First-principles data

TaNbW2Mo2 (Amm2), 1 + 1 superlattice by PBE -> density of states N(E) averaged over approximately EF ± 0.4 eV 0.500 states/eV per atom
InGaAl2As3Sb (P2_1), (2,2) superlattice by PET-MAD-S 1.6 (machine-learned potential) -> ΔHf -0.42 eV per atom